First-principles data

gas-phase oxygen transfer Ru(cymene) + N2O → RuO(cymene) + N2, cymene: p-cymene
functional: ωB97M-V//ωB97X-D3(BJ) (ωB97X-V for some structures)
Eckart tunneling factor at the highest transition state (100 °C, triplet path): 1
Eckart tunneling factor at the highest transition state (200 °C, triplet path): 1
Eckart tunneling factor at the highest transition state (300 °C, triplet path): 1
Eckart tunneling factor at the highest transition state (400 °C, triplet path): 1

the gas-phase ligand exchange SiF(CH3)3 + Al(CH3)3 → Si(CH3)4 + Al(CH3)2F
functional: ωB97M-V//ωB97X-D3(BJ)
Eckart tunneling factor at the highest transition state (100 °C): 1
Eckart tunneling factor at the highest transition state (200 °C): 1
Eckart tunneling factor at the highest transition state (300 °C): 1
Eckart tunneling factor at the highest transition state (400 °C): 1

gas-phase protolysis NbH3Cp2 + CH3OH → NbH2(CH3O)Cp2 + H2
functional: ωB97M-V//ωB97X-D3(BJ)
Eckart tunneling factor at the highest transition state (100 °C): 1.4
Eckart tunneling factor at the highest transition state (200 °C): 1.2
Eckart tunneling factor at the highest transition state (300 °C): 1.2
Eckart tunneling factor at the highest transition state (400 °C): 1.1